PBEsol gives the (010) surface of Y3C (Immm) (5.0 Å film) (remark: doubtful) an electronic density of states near the Fermi level (within about 0.2 eV) of 1.049 states/eV per atom.

HSE06 gives a neutral Co vacancy (V_Co) in ZrCoC (zirconium cobalt carbide) (P6̄2m, no. 189) (27 atoms per supercell, pure elements as reference) (remark: doubtful: it includes the strain energy of another functional's geometry) a formation enthalpy of 0.77 eV.

r2SCAN+D3(BJ)-ATM+SOC predicts that Hg substituting for Ag (Hg_Ag) in La₂Ag₂O₅ (lanthanum silver oxide) (C2/m, no. 12) (substituted fraction x = 1/8) has an electronic density of states near the Fermi level (within about 0.4 eV) of 0.174 states/eV per atom.

PBEsol predicts that ordered Mg₀.₂Cd₀.₈Se₀.₄Te₀.₆ (Cm, no. 8) has an aggregate shear-wave velocity VS of 1.619 km s⁻¹ and a Debye temperature ΘD from the average sound velocity of 172.0 K.

HSE03 gives the (110) surface of CaYRh2 (P4/mmm) (9.5 Å film) a calculated E_gap of 0.00 eV.

PBEsol predicts that W substituting for Cr (W_Cr) in CrCo₃ intermetallic (Pm3̄m, no. 221) (substituted fraction x = 1/8) has a cell length a of 3.459 Å, a mean distance between the dopant and its 12 nearest neighbours of 2.488 Å and a lattice volume change on a per-atom basis of 1.201 %.

PBEsol gives Pb substituting for Ga (Pb_Ga) in Fe₄Ir₂GaGe (iron iridium gallium germanide) (P4̄m2, no. 115) (substituted fraction x = 1/4) (remark: doubtful) a total spin moment ms of the cell of 39.24 μB.

r²SCAN gives Y₂PtAg intermetallic (P4/mmm, no. 123) (remark: doubtful) an electronic density of states near the Fermi level (within about 0.2 eV) of 0.617 states/eV per atom.

HSE06 predicts that BaLaSi2 (P21/m) has an electronic density of states near the Fermi level (within about 0.4 eV) of 0.555 states/eV per atom.

HISS gives the (11-20) surface of BiSF (P63mc) (6.0 Å film) an IP of 6.67 eV.

PBEsol predicts that Mg substituting for Cu (6-fold site) in CuFeSe2 (P-42m) (1 in 8) has an electronic density of states near the Fermi level (within about 0.4 eV) of 0.506 states/eV per atom, a total spin moment ms of the cell of 0.000 μB and a highest spin moment of any atom of 2.864 μB.

r2SCAN+D3(BJ) gives Hf₂ZrSeS₅ (Cm, no. 8) (remark: doubtful) an electron effective mass of 0.63 m₀.